r2SCAN+rVV10 gives Cd(NO₃)₂·4H₂O (Fdd2) a 2p-projected electron count per N site in the occupied bands of 1.8, an occupied N 2p band centre relative to the VBM of -7.58 eV, a 1s-projected electron count per H site in the occupied bands of 0.4, an occupied H 1s band centre relative to the VBM of -6.91 eV, a 4d-projected electron count per Cd site in the occupied bands of 10 and an occupied Cd 4d band centre relative to the VBM of -5.81 eV. r2SCAN meta-GGA predicts that Hf2TiNi4As4 (Pm) has a 4s-projected electron count per As site in the occupied bands of 1.6, an arsenic 4s band centre (filled states only, Fermi level at zero) of -12.36 eV, a 4p-projected electron count per As site in the occupied bands of 3.8 and an arsenic 4p band centre (filled states only, Fermi level at zero) of -4.57 eV. r2SCAN meta-GGA predicts that In₃MgCa₆ (P2₁/m) has a 5s-projected electron count per In site in the occupied bands of 1.6, an indium 5s band centre (filled states only, Fermi level at zero) of -5.24 eV, a 5p-projected electron count per In site in the occupied bands of 3.2 and an indium 5p band centre (filled states only, Fermi level at zero) of -1.42 eV. r2SCAN meta-GGA predicts that Sn₂Pt₃PdLa₂ (P3m1) has a 5d-projected electron count per La site in the occupied bands of 2.1, a lanthanum 5d band centre (filled states only, Fermi level at zero) of -2.84 eV, a 4f-projected electron count per La site in the occupied bands of 0.2, a lanthanum 4f band centre (filled states only, Fermi level at zero) of -2.28 eV, a 4d-projected electron count per Pd site in the occupied bands of 9.3 and a palladium 4d band centre (filled states only, Fermi level at zero) of -3.13 eV. r2SCAN+rVV10 gives ZrH₂Cl₃ (P6₃/mmc) a 4d-projected electron count per Zr site in the occupied bands of 2.4, a zirconium 4d band centre (filled states only, Fermi level at zero) of -4.84 eV, a 1s-projected electron count per H site in the occupied bands of 1.0, a hydrogen 1s band centre (filled states only, Fermi level at zero) of -7.10 eV, a 3p-projected electron count per Cl site in the occupied bands of 5.3 and a chlorine 3p band centre (filled states only, Fermi level at zero) of -5.74 eV. r2SCAN meta-GGA gives SnCuSr (P6̄m2) a 3d-projected electron count per Cu site in the occupied bands of 9.8, a copper 3d band centre (filled states only, Fermi level at zero) of -2.81 eV, a 5s-projected electron count per Sn site in the occupied bands of 1.7, a tin 5s band centre (filled states only, Fermi level at zero) of -7.24 eV, a 5p-projected electron count per Sn site in the occupied bands of 3.7 and a tin 5p band centre (filled states only, Fermi level at zero) of -1.85 eV. r2SCAN meta-GGA predicts that PtNi₃Mo (P1̄) has a 4d-projected electron count per Mo site in the occupied bands of 5.3, a molybdenum 4d band centre (filled states only, Fermi level at zero) of -3.15 eV, a 3d-projected electron count per Ni site in the occupied bands of 8.8, a nickel 3d band centre (filled states only, Fermi level at zero) of -1.90 eV, a 5d-projected electron count per Pt site in the occupied bands of 8.9 and a platinum 5d band centre (filled states only, Fermi level at zero) of -4.25 eV. r2SCAN meta-GGA predicts that Rh4Sn3Ge (Pm) has a 4d-projected electron count per Rh site in the occupied bands of 8.5, a rhodium 4d band centre (filled states only, Fermi level at zero) of -2.47 eV, a 5s-projected electron count per Sn site in the occupied bands of 1.4, a tin 5s band centre (filled states only, Fermi level at zero) of -7.68 eV, a 5p-projected electron count per Sn site in the occupied bands of 2.4 and a tin 5p band centre (filled states only, Fermi level at zero) of -3.36 eV. r2SCAN meta-GGA gives BeAcGeH (P3m1) a 6d-projected electron count per Ac site in the occupied bands of 2.0, an occupied Ac 6d band centre relative to the VBM of -3.00 eV, a 5f-projected electron count per Ac site in the occupied bands of 0.4, an occupied Ac 5f band centre relative to the VBM of -2.75 eV, a 4s-projected electron count per Ge site in the occupied bands of 1.1 and an occupied Ge 4s band centre relative to the VBM of -8.00 eV. r2SCAN meta-GGA gives Ni₃Y₄Ge₈ (Pmm2) a 4d-projected electron count per Y site in the occupied bands of 2.2, an yttrium 4d band centre (filled states only, Fermi level at zero) of -2.79 eV, a 3d-projected electron count per Ni site in the occupied bands of 8.9, a nickel 3d band centre (filled states only, Fermi level at zero) of -2.46 eV, a 4s-projected electron count per Ge site in the occupied bands of 1.4 and a germanium 4s band centre (filled states only, Fermi level at zero) of -9.06 eV. r2SCAN+rVV10 predicts that Rb2AuGaCl6 (P1) has a 4p-projected electron count per Rb site in the occupied bands of 6.0, an occupied Rb 4p band centre relative to the VBM of -9.60 eV, a 5d-projected electron count per Au site in the occupied bands of 9.6, an occupied Au 5d band centre relative to the VBM of -1.47 eV, a 4s-projected electron count per Ga site in the occupied bands of 0.9 and an occupied Ga 4s band centre relative to the VBM of -8.73 eV. r2SCAN meta-GGA predicts that Zn₂Rh₇La₃ (R3̄m) has a 5d-projected electron count per La site in the occupied bands of 2.2, a lanthanum 5d band centre (filled states only, Fermi level at zero) of -2.70 eV, a 4f-projected electron count per La site in the occupied bands of 0.2, a lanthanum 4f band centre (filled states only, Fermi level at zero) of -1.87 eV, a 4d-projected electron count per Rh site in the occupied bands of 8.4 and a rhodium 4d band centre (filled states only, Fermi level at zero) of -2.41 eV.